Formula & Symmetry & System & Functional & Remark & Result \\
\hline
C$_3$Si$_2$ & R3m, #160 & (0001) biaxial strain, ε$_∥$ = +1.5%, ε$_⊥$ = 0 & DFT-PBEsol & - & hole mass (harmonic mean over directions) 0.601 m_e; energy relative to the unstrained cell 7.768 meV/atom; mean in-plane stress, positive in tension 8.303 GPa \\
ZrLu$_3$Se$_4$ & Pm-3m, #221 & - & PET-OMAD-S (machine-learned potential) & - & elastic constant C11 191.3 GPa; elastic constant C12 21.95 GPa; elastic constant C44 -5.55 GPa \\
CsScOS & Pmm2 & - & DFT-PBE & doubtful & hole mass (harmonic mean over directions) 0.829 m_e \\
VTaSc$_2$O$_8$ & I-4, #82 & -2% equibiaxial strain in (001) & DFT-r2SCAN & - & calculated band gap 2.8 eV \\
SbBN$_2$ & R32, #155 & P = 12 GPa & DFT-HSE06 & - & calculated smallest direct gap 0.401 eV \\
GaAlAs2 & P-4m2 & - & DFT-PBEsol & doubtful & mean electronic relative permittivity 11.77 \\
ZrPdSe4 & P2/m & +1.2% uniaxial strain along [001] & rev-vdW-DF2 & - & longest distance from Se to its first shell of neighbours 2.698 Å; mean transverse strain -0.370 % \\
ZnCd$_2$S$_2$Se & Imm2, #44 & -2.4% [010] uniaxial strain & revPBE & - & calculated smallest direct gap 1.242 eV \\
AlIn$_5$Li$_6$ & P3m1, #156 & P = 2.5 GPa & DFT-PBE & - & volume 18 Å³ per atom \\
Mg2TiGeO6 & R3 & - & DFT-PBEsol & - & mean electron effective mass 1.37 electron masses \\
Sn$_2$InAg$_9$ & P-6m2, #187 & +1.2% equibiaxial strain in (11-20) & DFT-PBE & - & calculated band gap 0.0 eV \\
In2GaAlSb4 & P3m1 & - & PET-OMat-S (machine-learned potential) & - & lowest optical phonon at the zone centre (negative if imaginary) 26.29 cm⁻¹ \\
Sn$_2$CdAg$_5$ & Pmm2, #25 & - & DFT-PBEsol & - & bulk modulus 90 GPa \\
MoW$_2$TaS$_8$ & Pmm2, #25 & +6.75% shear, axes [100] and [001] & r²SCAN+D3(BJ) & - & mean distance to the nearest neighbour 2.391 Å; shortest distance from Ta to its first shell of neighbours 2.408 Å; longest distance from Ta to its first shell of neighbours 2.458 Å \\
calcium titanium trioxide & P4mm, #99 & lattice fixed to that of PbTiO$_3$ & PBE+SOC & - & mean electron effective mass 0.68 electron masses \\
PtH$_4$ & I4$_1$md, #109 & +1% equibiaxial strain in (001) & DFT-PBEsol & - & strain normal to the (001) plane -1.511 % \\
SnHf$_2$SiO$_8$ & P-1, #2 & (010) biaxial strain, ε$_∥$ = +1%, ε$_⊥$ = 0 & DFT-PBEsol & - & mean in-plane stress, positive in tension 4.861 GPa \\
NbTaZr$_2$N$_4$ & P-6m2, #187 & - & DFT-PBEsol & without LO-TO splitting & highest zone-center phonon frequency 664 cm⁻¹ \\
GaIn$_2$PAs$_2$ & P-4m2, #115 & - & HSE06@PBE & - & calculated band gap 0.8 eV \\
BST 50/50 & Amm2, #38 & - & DFT-PBE & - & density 5.359 g/cm³; mean distance to the nearest neighbour 2.068 Å \\
TiZrCo$_2$O$_6$ & R3, #146 & - & rigid-ion Morse (force field) & - & elastic constant C44 43.44 GPa; Poisson's ratio (Hill average) 0.311; longitudinal speed of sound in a polycrystal 6.658 km/s; transverse speed of sound in a polycrystal 3.485 km/s; elastic Debye temperature 517.6 K \\
Sn$_3$Zr$_3$N$_8$ & R-3m, #166 & - & DFT-PBEsol & - & calculated band gap 1.7 eV \\
NbTi$_6$N$_7$ & R-3m, #166 & P = 9 GPa & DFT-PBEsol & - & calculated band gap 0.0 eV \\
Si$_3$Sb$_4$ & P6$_3$/m, #176 & - & DFT-PBE & - & volume 33 Å³ per atom \\